Computed values

Within r2SCAN, BiFe2AlO6 (R3) is found to have a directionally averaged hole effective mass (harmonic mean) of 1.382 m0 and a maximum local spin moment of 3.969 μB.
AlW3 (P2/m) was studied in PBE, where its atomic volume equals 16 Å^3/atom.
SiS2 (silicon disulfide) (P63/mmc) was studied in r2SCAN (remark: doubtful: it includes the strain energy of another functional's geometry), where its E − E(I-42d) equals 612.6 meV per atom.
CuPt-ordered GaAlAs2 (R3m) (+1% biaxial strain in the (0001) plane) was studied in PBE, where its atomic volume equals 24 Å^3/atom.
NiIn2Bi2 (I4mm) was studied in PBE+D3(BJ), where its atomic volume equals 24 Å^3/atom.
Ga5AlAs6 (Cm) was studied in GFN1-xTB (tight binding), where its bulk modulus equals 54 GPa.
Within PBE, GaAl2P3 (I-4m2) is found to have an atomic volume of 21 Å^3/atom.
rock salt niobium carbide was studied in PBE, where its electronic density of states near the Fermi level (within about 0.2 eV) equals 0.372 states/eV per atom.
Within MACE-MPA-0 (machine-learned potential), MnFe (Pm-3m) ([111] axis strained uniaxially by -1.5%) is found to have an atomic volume of 11 Å^3/atom.
Within SevenNet-l3i5 (machine-learned potential), Hg5Se2Te3 (R3m) (+2% (001) biaxial strain) is found to have an atomic volume of 35 Å^3/atom.
Within PET-MAD-S 1.6 (machine-learned potential), Cu2InGaSe4 (I-4) (-1% (001) biaxial strain) is found to have a strain-induced change in total energy of 0.908 meV per atom and a mean in-plane normal stress in the tension-positive convention of -0.631 GPa.
Within PBE, Ag2NiSn (Pmm2) (+3% (001) biaxial strain) is found to have an electronic density of states near the Fermi level (within about 0.2 eV) of 0.541 states/eV per atom, a strain-induced change in total energy of 8.757 meV per atom and a mean in-plane normal stress in the tension-positive convention of 2.698 GPa.